First-principles data

- trirutile-type magnesium bismuthate: r²SCAN (remark: may be too low, without LO-TO splitting) max. phonon frequency 685 cm⁻¹
- SrCa2F6 [I4/mmm]: r²SCAN vibrational Helmholtz free energy at 50 K 45 meV per atom, vibrational Helmholtz free energy at 100 K 43 meV per atom, vibrational Helmholtz free energy at 200 K 32 meV per atom, vibrational Helmholtz free energy at 298 K 11 meV per atom, vibrational Helmholtz free energy at 600 K -93 meV per atom, vibrational Helmholtz free energy at 1000 K -290 meV per atom
- triclinic Lu2CuS2O14Te2 [P-1, #2]: r²SCAN one-dimensional r.m.s. amplitude of vibration of lutetium atoms at 298 K 0.088 Å, one-dimensional r.m.s. amplitude of vibration of copper atoms at 298 K 0.098 Å, one-dimensional r.m.s. amplitude of vibration of tellurium atoms at 298 K 0.093 Å, one-dimensional r.m.s. amplitude of vibration of sulfur atoms at 298 K 0.091 Å, one-dimensional r.m.s. amplitude of vibration of oxygen atoms at 298 K 0.116 Å
- MgZnO2 [Pmc21]: r²SCAN (remark: signs depend on the cell's orientation) lattice contribution to the linear electro-optic coefficient r33 -1.35 pm/V, lattice contribution to the linear electro-optic coefficient r23 0.77 pm/V, lattice contribution to the linear electro-optic coefficient r13 0.56 pm/V, lattice contribution to the linear electro-optic coefficient r42 0.51 pm/V, lattice contribution to the linear electro-optic coefficient r51 0.44 pm/V
- tetragonal ZnSnP2 (zinc tin phosphide) [P-4m2, #115], conduction electrons: HSE06 with spin–orbit coupling Seebeck coefficient S at T = 900 K and doping concentration 1e+18 cm⁻³ -520 μV K⁻¹, Seebeck coefficient S at T = 900 K and doping concentration 1e+19 cm⁻³ -326 μV K⁻¹, Seebeck coefficient S at T = 900 K and doping concentration 1e+20 cm⁻³ -157 μV K⁻¹
- antiperovskite AlSc3C: HSE06 with spin–orbit coupling intrinsic carrier concentration n_i at room temperature 1.4e+20 per cm³, intrinsic carrier concentration n_i at T = 600 K 1.9e+20 per cm³, intrinsic carrier concentration n_i at T = 900 K 2.6e+20 per cm³
- hexagonal K4I2O9 (potassium dimesoperiodate) [P63/mmc, #194]: r²SCAN (remark: has imaginary modes) lowest phonon frequency ω_min (imaginary shown as negative) -57 cm⁻¹, max. phonon frequency 839 cm⁻¹, frequency of the uppermost LO branch as q → 0 836 cm⁻¹
- monoclinic BiSe2 (bismuth diselenide) [C2/m, #12]: r2SCAN with spin–orbit coupling (remark: The undoped crystal's own electrons and holes change the coefficient by 10 μV/K or more up to 10¹⁸ per cm³ at 600 K and up to 10¹⁹ at 900 K, and the second set's often at heavier doping and lower temperature too. Those values hang on the gap, and on giving electrons and holes the same relaxation time. r2SCAN usually makes a gap too narrow. HSE06 gives these bands a gap of 0.70 eV) electrical conductivity per relaxation time σ/τ of the undoped material in its most conductive direction at room temperature 0.00019 ×10¹⁸ per Ω m s, electrical conductivity per relaxation time σ/τ of the undoped material in its most conductive direction at 600 K 0.065 ×10¹⁸ per Ω m s, electrical conductivity per relaxation time σ/τ of the undoped material in its most conductive direction at 900 K 0.60 ×10¹⁸ per Ω m s, electrical conductivity divided by relaxation time (undoped, second-best conducting axis, 300 K) 0.00010 ×10¹⁸ per Ω m s, electrical conductivity divided by relaxation time (undoped, second-best conducting axis, 600 K) 0.040 ×10¹⁸ per Ω m s, electrical conductivity divided by relaxation time (undoped, second-best conducting axis, 900 K) 0.43 ×10¹⁸ per Ω m s
- Cd7ZnTe8 [F-43m]: r2SCAN+rVV10 heat capacity per unit mass at constant volume and 298 K 0.208 J/g·K
- monoclinic CeHo3S6 (cerium holmium sulfide) [P21/m, #11], at 600 K: r²SCAN ω at 50% κ_ph accumulation (100 nm grains) 52 cm⁻¹, ω at 90% κ_ph accumulation (100 nm grains) 109 cm⁻¹
- AgZn2AlTe4 [I-42m]: r²SCAN temperature coefficient of the band gap at room temperature -0.36 meV/K, zero-point renormalization of the band gap -54 meV, ΔE_g at room temperature relative to the static-lattice gap -131 meV, band gap shift ΔE_g at room temperature relative to 0 K -77 meV, orientationally averaged clamped-ion permittivity 7.80
- tetragonal ZnAg2SiO4 [I-4, #82]: r²SCAN strongest infrared line wavenumber 885 cm⁻¹, intensity of the strongest IR band 1696 km/mol, IR intensity summed over all modes 4372 km/mol, ω_LO,max 947 cm⁻¹